First-principles data

| Compound | Space group | System | Functional | Remark | Result |
|---|---|---|---|---|---|
| monoclinic HfO2 | P2_1/c, No. 14 | defect pair of interstitial Cu and a Lu dopant on a Hf site, charge -1, spin 1/2, about C1 symmetry, nucleus: O with 4 Hf at 2.08 to 2.30 Å and 1 Cu at 2.22 Å, 2.22 Å from the atom with the most spin | PBEsol on HSE06 geometries | this charge is never the stable one | isotropic hyperfine parameter a for ¹⁷O -46.2 MHz; ¹⁷O anisotropic hfi parameter (A∥ − a)/2 -10.2 MHz; eQV_zz/h at the ¹⁷O nucleus 1.25 MHz; Voronoi spin population of the atom 0.076 electrons |
| alpha-Al2O3 | - | defect pair of a Mg dopant on an Al site and a C dopant on an Al site, charge +2, spin 1, about C1 symmetry, nucleus: O with 4 Al at 1.86 to 2.03 Å, 2.5 Å from the atom with the most spin | PBEsol on HSE06 geometries | - | isotropic hyperfine parameter a for ¹⁷O -5.56 MHz; ¹⁷O anisotropic hfi parameter (A∥ − a)/2 -12.0 MHz; Voronoi spin population of the atom 0.146 electrons |